formula	space group	system	method	remark	result
rhombohedral LaAlO3	R-3c	interstitial Zn	r2SCAN meta-GGA	this charge state isn't settled	Bader charge of the Zn atom in charge state 0 0.89 e
gallium zinc oxide (amorphous, 2 Ga per 1 Zn)	-	Ga atom (bonded to 4 O; 3.92 Å from the defect) at interstitial H (charge +1; as a hydroxyl; nearest metals Ga at 2.3 Å, Ga at 2.4 Å, Ga at 2.6 Å, Ga at 3.3 Å and Ga at 3.3 Å)	r2SCAN meta-GGA	such values missed their lab check; a learned potential made the glass	quadrupole interaction constant C_Q of the ⁷¹Ga nucleus 18.6 MHz; EFG asymmetry parameter η 0.84
As2Se3 in non-crystalline form	-	reaction As-As + H2 → As-H + H-As of one molecule with one As-As bond, single As–As bond (2.54 Å) chosen for a low TS energy, attacked As with 2 Se and 1 As neighbours, leaving As with 2 Se and 1 As neighbours at angles of 84° and 99° to the bond	r²SCAN+rVV10	not checked against measurements; a learned potential made the glass	pre-reaction complex (PRC) formation energy from the free gas molecule and the empty glass host -0.03 eV
Au_5 cluster on the clean RuO2(110) surface	-	lowest total energy among the structures sampled, no cluster-surface reaction	r²SCAN+rVV10	this method missed its lab check; the slab's magnetism may be an artefact	energy gain per atom on clustering of isolated adatoms (positive if clustering is favorable) 1.12 eV; reaction energy for cluster(N) → cluster(N−1) + isolated adatom, all adsorbed 1.54 eV; formation energy per atom with respect to bulk metal 0.82 eV; cluster binding energy per atom with respect to atoms in vacuum (> 0 if bound) 3.00 eV; dissociation energy into adsorbed 3-atom and 2-atom clusters 1.18 eV
α-cristobalite SiO2(101) with 4.9 NH2 per nm²	-	etch step (*O)3Si(NH2) + HCl(g) → (*O)2SiCl(NH2) + *OH (HCl breaking the Si-O back bond), 1.63 nm² cell	transition-state theory on HSE06-D3(BJ)//r²SCAN+rVV10	r2SCAN+rVV10 missed its lab check on barriers; a higher saddle may lie on the way; the surface is metastable, as it has a lower form	log₁₀[r(1 Torr, 250 °C)/s⁻¹] for reaction from the gas phase (r per free site) -10.0; log₁₀[r(1 Torr, 600 °C)/s⁻¹] for reaction from the gas phase (r per free site) -5.2
sinoite (disilicon dinitride oxide)	-	C atom occupying a N lattice site neighboring an Al atom occupying a Si lattice site (C_N–Al_Si), charge state 0	r2SCAN meta-GGA	such values missed their lab check	initial-state shift in Si 2p core-electron binding energy (ΔCEBE) from its perfect-crystal value, for a single atom 3.0 Å from the defect center -0.25 eV; initial-state shift in O 1s core-electron binding energy (ΔCEBE) from its perfect-crystal value, for a single atom 3.1 Å from the defect center 0.38 eV; initial-state shift in N 1s core-electron binding energy (ΔCEBE) from its perfect-crystal value, for a single atom 3.1 Å from the defect center 0.17 eV; initial-state shift in O 1s core-electron binding energy (ΔCEBE) from its perfect-crystal value, for a single atom 3.3 Å from the defect center 0.42 eV; Si 2p binding energy shift from the defect-free crystal in the initial-state approximation, for one atom 3.5 Å from the defect centre (lower value of 2 site types at this distance) -0.50 eV; initial-state Si 2p core-level shift (CLS, binding-energy scale) from pristine bulk for one atom in the shell 3.5 Å from the defect center, higher in value of the shell's 2 site classes -0.42 eV
indium gallium oxide (amorphous, 1 In per 1 Ga)	-	In atom (bonded to 5 O; 2.70 Å from the defect) at interstitial H (charge -1; as a hydroxyl; nearest metals Ga at 2.4 Å, In at 2.7 Å, In at 2.8 Å, Ga at 3.0 Å and Ga at 3.1 Å)	HSE06 on r²SCAN geometries	such values missed their lab check, which had only other elements; a learned potential made the glass; it may ionize in a larger cell; metals trap two of the electrons, and in HSE06 such forms are almost never as stable as charge +1	C_Q(¹¹⁵In) 269 MHz
amorphous InGaZnO4 of low density (4.75 g/cm³)	-	Ga atom (bonded to 4 O; 3.56 Å from the defect) at interstitial H (charge -1; as a hydroxyl; nearest metals In at 2.5 Å, Zn at 2.7 Å, Zn at 2.7 Å, In at 3.6 Å and Ga at 3.6 Å)	r2SCAN meta-GGA	not checked against measurements; a learned potential made the glass; metals trap two of the electrons, and in HSE06 such forms are almost never as stable as charge +1; without the cell's charged background, about 0.2 eV higher per unit of positive charge; with the core hole its sign may differ	initial-state Ga 1s core-level shift (CLS) from the mean Ga binding energy in the defect-free film -0.04 eV; initial-state ΔBE(Ga 1s) vs. the same atom without the defect -0.10 eV
β-Ga2O3	C2/m	Sn on Ga's site next to Zn on Ga's site, charge 0, on the Ga site with 6 O at 1.94 to 2.07 Å, atom: Sn with 6 O at 1.99 to 2.12 Å, part of the defect	r²SCAN ΔSCF	such values missed their lab check, which had only other elements	ΔEB(Sn 3d) relative to Sn_Ga (q = +1) -0.49 eV; initial-state contribution to the Sn 3d core-level shift relative to substitutional Sn on the Ga site in charge state +1 -0.50 eV; core-hole screening contribution to the Sn 3d binding-energy shift with respect to substitutional Sn_Ga with charge +1 0.01 eV
the aqueous cleavage of the Hf-O bond of Hf(OH)3-OZr(OH)3 (a cluster model of doped or mixed HfO2) by HF	-	3 further explicit waters, etchant at 1 mol/L, a path on which the metal first binds the new group	LC-ωPBE-D3(BJ)/SMD//B3LYP-D4	this method missed its lab check; the metal has fewer neighbors than in many solids, so may react far more easily than its film; the metal may hold too few waters; ωB97M-V's barriers on metals are below measured ones; forms with a further bridge, which can be much lower, were left out	Δ‡G at 25 °C (greatest increase from the reactants or any preceding local minimum) 51.9 kJ/mol; lg(k/s⁻¹) per bond from Eyring theory at 25 °C and c(etchant) = 1 mol/L 3.7
monoclinic HfO2	P21/c	N on O's site next to Sc on Hf's site, charge -1, spin 1/2, on the O site with 4 Hf at a mean 2.20 Å, about C1 symmetry, nucleus: Sc with 6 O at 2.02 to 2.24 Å and 1 N at 2.53 Å, part of the defect, 2.53 Å from the atom with the most spin	r²SCAN on HSE06 geometries	not checked against measurements; this charge is never the stable one	scandium-45 quadrupole coupling constant (QCC) -12.2 MHz
gallium zinc oxide (amorphous, 1 Ga per 5 Zn)	-	Zn atom (bonded to 4 O; 3.07 Å from the defect) at an O vacancy holding one H (charge -1; as H on metal; the missing O was bonded to 4 Zn; nearest metals Zn at 1.6 Å, Zn at 1.8 Å, Zn at 2.1 Å, Zn at 2.3 Å and Zn at 3.1 Å)	LAK on r²SCAN geometries	such values missed their lab check; a learned potential made the glass; it may ionize in a larger cell; metals trap two of the electrons, and in HSE06 such forms are almost never as stable as charge +1	electric quadrupole interaction constant C_Q(⁶⁷Zn) 29.7 MHz
initially clean buckled-dimer Si(100)-p(2×2) with 10.2 Cl atoms added per nm²	-	one impact of a neutral 25 eV Xe atom, impinging along the normal, aimed 0.1 Å from the highest Si, with the line 1.85 Å from an Cl atom 1.0 Å over the top and 0.10 Å from an Si atom in the top level, surface at 0 K, depths below the host's highest atom (above it negative)	r²SCAN molecular dynamics	one trajectory, not a mean	projectile kinetic energy Ek at time 69.9 fs 1.92 eV; projectile kinetic energy Ek at time 111.8 fs 0.24 eV; projectile kinetic energy Ek at time 195.8 fs 0.11 eV; projectile kinetic energy Ek at time 279.8 fs 0.31 eV; projectile kinetic energy Ek at time 405.8 fs 1.39 eV; projectile kinetic energy Ek at time 489.8 fs 1.45 eV
scission of SiH3N(CH3)2* into N(CH3)2* and SiH3* on Si-terminated WSi2 (112) in its tetragonal form, precovered with 18.5 W atoms per nm²	-	1.24 nm² of surface per periodic cell	harmonic transition-state theory on rev-vdW-DF2	this method missed its lab check on clean surfaces' barriers; a pose with a barely broken bond is lower; an adsorbed state may be short-lived; it may split as it lands; the barrier may be too high, as the path starts above the reactants' lowest state; the layer is metastable; may be too fast, as any rise to the separated fragments isn't counted; further bonds break past the saddle	log₁₀ of the forward rate constant kf (s⁻¹) at 200 °C 3.1; log₁₀ of the forward rate constant kf (s⁻¹) at 300 °C 4.8; log₁₀ of the forward rate constant kf (s⁻¹) at 400 °C 5.9
Br-modified Mo(110) (7.2 Br nm⁻² added to the bare surface)	-	recoil ejection of MoBr from the surface, MoBr with its shared ligands kicked outward normal to the surface, its Mo bonded to 10 surface Mo and 1 surface Br atoms, its Br atoms making 2 bonds to surface Mo, Mo 2.07 Å under the uppermost atom, 0.84 nm², 0 K, one run at 11.04 eV recoil	r²SCAN molecular dynamics	-	strongest force attracting the MoBr species back towards the surface 5.33 eV/Å; MoBr height relative to its initial position at maximum force 0.890 angstrom; angle between the MoBr velocity and the surface normal at the moment of escape 61 degrees; E∥ of MoBr as it clears the surface 0.19 eV; internal kinetic energy of MoBr at the moment of escape 0.33 eV; kinetic energy of the substrate when the MoBr group clears the surface 2.83 eV
gallium zinc oxide (amorphous, 1 Ga per 1 Zn)	-	Ga atom (bonded to 4 O; 2.09 Å from the defect) at an O vacancy with one H 2.8 Å away (charge -1; as H on metal; the missing O was bonded to 2 Ga and 1 Zn; the metals nearest to the vacant site are Ga at 1.5 Å, Zn at 1.9 Å, Ga at 2.1 Å, Zn at 3.3 Å and Ga at 3.4 Å)	LAK on r²SCAN geometries	such values missed their lab check; a learned potential made the glass; metals trap two of the electrons	quadrupole interaction constant C_Q of the ⁷¹Ga nucleus 18.7 MHz
interstitial H near the Ge(001)/Al2O3 interface	-	0.3 Å into the Ge from interface 2, the lower (001) face of Ge against Al2O3, bonded to 1 O at charge +1, bonded to 1 O at charge -1	HISS	one site in one model; its rebonding leaves an atom further out short of a bond; the H stays a proton, with its electrons on the stack's own atoms; its depth differs with its charge; the same calculation in HSE06 missed its lab check	effective U for charge state 0 -3.87 eV
vacant O site with 2 N occupying 2 adjacent O sites, near the amorphous HfO2/amorphous SiO2 interface	-	depth in a-HfO2 = 0.3 Å, relative to interface 1	r2SCAN meta-GGA	one site in one model; includes a wider rearrangement of the stack; the same calculation in HSE06 missed its lab check	thermodynamic charge-state transition energy (0/-2) measured from the valence band top of amorphous HfO2 3.81 eV
clean Cu(100)	-	reacted SiH2I2 (split into SiH2 (on Cu) and 2 × I (on Cu)), areal coverage of 0.99 per square nanometer	r²SCAN on r²SCAN+rVV10 geometries	other products may be lower	Φ_(surface+adsorbate) 4.52 eV
the reaction Ni(iPr-dad)2* + O* → Ni(CH3CH(CH3)NCHCHNC(CH3)CH3)(iPr-dad)* + OH* on Ni(111)	-	iPr-dad: 1,4-diisopropyl-1,4-diazabutadiene	harmonic transition-state theory on r²SCAN+rVV10//rev-vdW-DF2	the same calculation in rev-vdW-DF2 missed its lab check on barriers; its magnetic state may differ from rev-vdW-DF2's	common logarithm of the rate constant of the forward reaction in s⁻¹ per site, at 200 °C and unit coverages 4.2; common logarithm of the rate constant of the forward reaction in s⁻¹ per site, at 300 °C and unit coverages 5.7; common logarithm of the rate constant of the forward reaction in s⁻¹ per site, at 400 °C and unit coverages 6.7
product complex of the gas-phase protolysis InCp + HCl → InCl + CpH	-	spin multiplicity 1	PBE0-D3(BJ)//ωB97X-D3(BJ)	not checked against measurements	ΔH_298 with respect to the isolated reactants -61.7 kJ/mol
CH3CHCH3(a) → CH3CCH3(a) + H(a) on the Al-terminated (100) face of NiAl	-	-	r²SCAN+rVV10//rev-vdW-DF2	the same calculation in rev-vdW-DF2 missed its lab check	barrier height from the adsorbed reactant to the transition state 1.29 eV
amorphous indium gallium zinc oxide with an atomic ratio of In:Ga:Zn = 1:1:2	-	nearest metal to an H on metal at an O vacancy holding one H (charge -1; with two electrons trapped on metals)	r²SCAN ΔSCF	not checked against measurements; a learned potential made the glass; without the cell's charged background, about 0.2 eV higher per unit of positive charge; some sites may ionize in a larger cell; some sites include a lasting rearrangement of the glass; most sites are probably less stable than at charge +1	avg. ΔBE(Zn 2p) (18 Zn sites, vs. mean Zn BE of the defect-free film) 0.13 eV; lower end of the range of Zn 2p binding-energy shifts ΔEb at 18 Zn sites (zero at the Zn mean of the film without defects) -0.50 eV; Zn 2p core-level binding energy shift relative to the Zn average in the defect-free film (maximum over 18 sites where the atom is Zn) 0.59 eV
otherwise clean Ge(001)-2×1	-	reaction NH2* → NH* + H* (decomposition of an adsorbed fragment; the group's H moves to a surface Ge atom that is two bonds from its site, and its N atom bonds to a surface Ge atom that is bonded to its site) at neighbouring atoms of two dimers in one row (Ge-NH2 and Ge-H), 2.56 nm² cell	transition-state theory on r²SCAN+rVV10	this method missed its lab check on barriers; a spin crossing wasn't calculated; a state with two lone dangling bonds may have a lower, spin-polarized form; may be too high, as neighbouring dimers tilt alike at a saddle	log₁₀ of the first-order rate constant for barrier crossing at 300 °C, in s⁻¹ -3.7; log₁₀ of the first-order rate constant for barrier crossing at 400 °C, in s⁻¹ -1.3; log₁₀ of the first-order rate constant for barrier crossing at 500 °C, in s⁻¹ 0.4